First-principles data

DFT (PBEsol) run on Fe diffusion along the coincidence interface of Cu(111) with β-Si3N4(0001), matched at 9:1 surface cells, rotated by 0°, Si3N4 strained by -0.3% and -0.3% (remark: the same calculation in r2SCAN missed its lab check; an idealized interface) finished: E_seg relative to the most stable bulk Cu site (negative = bound) = -0.45 eV
RPBE run on grain boundary diffusion of H along the Σ3(112)[1-10] symmetric tilt boundary of fcc Cu (remark: the same calculation in r2SCAN missed its lab check) finished: E_seg relative to the most stable bulk Cu site (negative = bound) = -0.05 eV
r2SCAN meta-GGA run on Pd diffusion along the coincidence interface of Cu(111) with N-terminated WC-type TaN(0001), 4:3 coincidence cell, rotation angle 30°, TaN strained by -0.6% and -0.6% (remark: this method missed its lab check; an idealized interface) finished: E_seg relative to the most stable bulk Cu site (negative = bound) = -0.02 eV
r2SCAN meta-GGA run on P diffusion along the coincidence interface of Cu(111) with bcc Ta(110), 14:10 lattice match, 10.2° rotation, strains of 3.1% and -2.7% in Ta (remark: this method missed its lab check; an idealized interface) finished: E_seg relative to the most stable bulk Cu site (negative = bound) = -0.80 eV